Nb2O3 in C2/c
functional: r²SCAN
calculated energy gap: 0.00 eV

CdSnF₆ in R3̄
functional: r²SCAN
square root of the per-axis mean-square displacement (MSD) of Cd at 298 K: 0.123 Å
square root of the per-axis mean-square displacement (MSD) of Sn at 298 K: 0.111 Å
square root of the per-axis mean-square displacement (MSD) of F at 298 K: 0.152 Å